| Formula | Case | Theory | Remark | Result |
|---|---|---|---|---|
| an As vacancy near the interface of Al2O3 on In-terminated InAs(001) | 5.1 Å into the InAs from interface 1, the upper cation-terminated (001) face of InAs against Al2O3, at a site bonded to 4 In | HISS | one site in one model; one charge is only metastable; the defect moves or rebonds away from this site; the same calculation in HSE06 missed its lab check | thermodynamic charge transition level ε(-1/-3) referenced to the InAs valence band maximum 1.25 eV; thermodynamic charge transition level ε(-2/-3) referenced to the InAs valence band maximum 1.14 eV |
| an In vacancy near the interface of HfO2 on In-terminated InAs(001) | 6.7 Å into the InAs from interface 2, the lower cation-terminated (001) face of InAs against HfO2, at a site bonded to 4 As | TASK | one site in one model; one charge is only metastable; the defect moves or rebonds away from this site; the same calculation in HSE06 missed its lab check | thermodynamic charge transition level ε(+3/+1) referenced to the InAs valence band maximum -0.17 eV; thermodynamic charge transition level ε(+2/+1) referenced to the InAs valence band maximum -0.62 eV; thermodynamic charge transition level ε(+1/0) referenced to the InAs valence band maximum 0.74 eV |